1. Fr3As (P63/mmc), (0001)-oriented surface, slab thickness = 17.0 Å: v2-sregTM (remark: doubtful) workfunction 1.76 eV